r²SCAN+rVV10 predicts that AuAsS4 (space group P-1) has a mean Bader charge (Au) of 0.45 e, a mean Bader charge (As) of 1.19 e and a mean Bader charge (S) of -0.41 e.